Simulation summary

Task: estimate the r2SCAN+SOC result for Co3BaO6 [C2/m].
Answer: magnetic anisotropy energy density 0.31 MJ/m³ and magnetic anisotropy energy (MAE) 0.25 meV per magnetic atom